First-principles data

With DFT (r2SCAN), we obtain for LaC6 (P6/mmm) a volume of 11.2 Å³ per atom.
Calculations on the (112) surface of Sr10Mg5W3Mo2O30 (I4/m) with DFT (r2SCAN) yield a surface energy γ of 1.29 J/m^2.